DFT results

| Compound | Case | Theory | Remark | ¹⁷O quadrupole coupling C_Q (eQV_zz/h) [MHz] | EFG asymmetry parameter η |
|---|---|---|---|---|---|
| non-crystalline In–Ga–Zn oxide with [In]:[Ga]:[Zn] = 1:1:2 | O atom (bonded to 3 Zn; to 4 Zn without the defect; 2.59 Å from the defect) at an O vacancy holding one H (charge +1; as H on metal; the missing O was bonded to 1 In, 1 Ga and 2 Zn; nearest metals Zn at 1.9 Å, Ga at 1.9 Å, In at 2.2 Å, Zn at 2.4 Å and In at 3.4 Å) | r²SCAN | such values missed their lab check; a learned potential made the glass | 2.87 | 0.23 |
| a-InGaZnO4 model prepared by cooling at 270 K/ps | O atom (bonded to 1 In, 2 Ga and 1 Zn; 3.96 Å from the defect) at interstitial H (charge -1; as H on metal; nearest metals Ga at 1.8 Å, Zn at 1.8 Å, Zn at 2.0 Å, Ga at 2.7 Å and In at 3.5 Å) | r²SCAN | such values missed their lab check; a learned potential made the glass; usually not the lowest form at this charge | -2.50 | 0.89 |